DFT results

revTPSS run on YRu3Si2 (space group P6/mmm), -1.5% biaxial strain in the (11-20) plane, other dimensions held finished: DOS within ~0.2 eV of EF = 0.853 states/eV per atom
r²SCAN run on Fe1 O3 Sb1 (space group R3m) finished: heat of formation = -1.51 eV atom⁻¹
PW91 run on S1 Se3 Te2 Zn6 (space group P3m1), at 4.5 GPa finished: electron effective mass m* = 0.11 m₀
PBEsol run on Al1 Cu3 In2 O6 (space group C2/m), (001) biaxial strain, ε = +2% finished: computed band-gap energy = 0.53 eV
PBE run on In2 N5 Sc3 (space group R-3m), at 4 GPa finished: computed Eg^dir = 1.841 eV
r²SCAN run on Al1 B2 N6 Sc3 (space group Amm2) finished: DOS within ~0.4 eV of EF = 0.129 states/eV per atom
r2SCAN+rVV10 run on Ni2Al5 (space group I4/mmm) finished: DOS within ~0.2 eV of EF = 0.309 states/eV per atom
PBE run on MgCdZn2O4 (space group R3m) (remark: without LO-TO splitting) finished: top zone-centre optical mode = 592 cm^-1
PBEsol+U run on Be1 S1 Se2 Zn2 (space group P3m1) finished: electron effective mass m* = 0.16 m₀
PBE run on Ga2 O6 Sc1 Y1 (space group R32), at 4.5 GPa finished: volume per atom = 10.9 Å3/atom
PET-OMAD-S (machine-learned potential) run on C1 N1 Ta1 Zr1 (space group P3m1), (0001) biaxial strain, ε = -1.5% finished: volume per atom = 11.1 Å3/atom
PET-MAD-S 1.6 (machine-learned potential) run on HfMgZn4 (space group Pmma), +1.5% biaxial strain in the (001) plane, other dimensions held finished: strain energy = 4.554 meV/atom, avg. in-plane stress (+ = tension) = 2.940 GPa
MACE-MPA-0 (machine-learned potential) run on C5 Mo1 Ti2 Zr2 (space group R3m) (remark: without LO-TO splitting) finished: top zone-centre optical mode = 649 cm^-1
PET-OMAD-S (machine-learned potential) run on C2 N3 Zr5 (space group R-3m) finished: VRH shear modulus G = 146.7 GPa, isotropic Young's modulus in the Voigt–Reuss–Hill (VRH) scheme = 362.9 GPa, elastic stiffness coefficient c11 = 417.4 GPa, elastic stiffness coefficient c12 = 125.9 GPa, elastic stiffness coefficient c13 = 149.3 GPa, elastic stiffness coefficient c33 = 386.9 GPa
PET-MAD-S 1.6 (machine-learned potential) run on Al1 As1 In2 N2 (space group Imm2) finished: heat of formation = -0.39 eV atom⁻¹
PBEsol run on Hf2 La2 O5 Se2 (space group I4/mmm), at 4 GPa finished: volume per atom = 17.5 Å3/atom